First-principles data

Task: estimate the DFT-HSE06 result for phosphorus vacancy near the heterointerface of pseudomorphic In0.5Ga0.5P grown on GaAs(001) (in the In0.5Ga0.5P, 6.3 Å away from interface 1, site bonded to 2 gallium and 2 indium atoms) (remark: one site in one model; this method missed its lab check).
Answer: isotropic part of the 69Ga hyperfine tensor at the atom with the largest spin, charge state 0 1993.0 MHz

Q: What does DFT-HSE06 give for an N vacancy near the interface of SiO2 on the polar faces of Al0.25Ga0.75N (5.9 Å into the Al0.25Ga0.75N from interface 2, the N face, (000-1), of Al0.25Ga0.75N against SiO2, at a site bonded to 2 Al + 2 Ga) (remark: one site in one model; this method missed its lab check)?
A: The isotropic part of the 69Ga hyperfine tensor at the atom with the largest spin, charge state +2 is 226.2 MHz.

Task: estimate the DFT-HSE06 result for a complex of one oxygen vacancy and 2 hydrogen atoms near the interface of Al2O3 on Al0.25Ga0.75N(0001) (0.8 Å from the Ga-face Al0.25Ga0.75N (0001) interface (interface 1) into the amorphous Al2O3) (remark: one site in one model; the passivant doesn't stay bonded at the defect; its depth differs with its charge; this method missed its lab check).
Answer: isotropic part of the 69Ga hyperfine tensor at the atom with the largest spin, charge state +3 2410.5 MHz

Q: What does DFT-HSE06 give for an N vacancy with added H near the interface of Si3N4 on the polar faces of Al0.25Ga0.75N (1.4 Å into the Al0.25Ga0.75N from interface 1, the metal face, (0001), of Al0.25Ga0.75N against Si3N4) (remark: one site in one model; this method missed its lab check)?
A: The isotropic part of the 69Ga hyperfine tensor at the atom with the largest spin, charge state -1 is 1886.4 MHz.

Task: estimate the DFT-HSE06 result for Ga at the As site near the interface of pseudomorphic In0.5Ga0.5As on an InP(001) substrate (in the In0.5Ga0.5As, 6.7 Å away from interface 1, site bonded to 2 gallium and 2 indium atoms) (remark: one site in one model; this method missed its lab check).
Answer: isotropic part of the 69Ga hyperfine tensor at the atom with the largest spin, charge state -1 -6.2 MHz

Q: What does DFT-HSE06 give for a single As vacancy near where HfO2 meets the Ga-terminated (001) face of GaAs (d = 4.7 Å from interface 1 on the GaAs side, upper GaAs (001) face with cation termination contacting HfO2, 4×Ga coordination) (remark: one site in one model; this method missed its lab check)?
A: The isotropic part of the 69Ga hyperfine tensor at the atom with the largest spin, charge state +2 is 675.6 MHz.

Task: estimate the DFT-HSE06 result for interstitial H near the SiO2/GaN(1-100) interface (host a-SiO2, depth from interface 1: 0.1 Å, bonded neighbors: 1 N at q = +1, 1 N at q = -1) (remark: one site in one model; the H stays a proton, with its electrons on the stack's own atoms; this method missed its lab check).
Answer: isotropic part of the 69Ga hyperfine tensor at the atom with the largest spin, charge state 0 2020.4 MHz